| crystal | symmetry | method | remark | result |
|---|---|---|---|---|
| Fe₂S₃N | Pm | MS1 | doubtful: it includes the strain energy of another functional's geometry | ΔE_mix vs. Pnnm FeN₂ and Pnnm FeS₂ 182.3 meV per atom |
| Fe2SN3 | Pm | r2SCAN meta-GGA | doubtful: the cell isn't fully relaxed | ΔE_mix vs. Pnnm FeN₂ and Pnnm FeS₂ 207.5 meV per atom; Poisson's ratio from the Hill-averaged bulk and shear moduli 0.218; longitudinal wave speed cL in a polycrystal 7.944 km s⁻¹; transverse elastic wave velocity in the polycrystal 4.770 km s⁻¹; elastic-constant Debye temperature TD 750.6 K |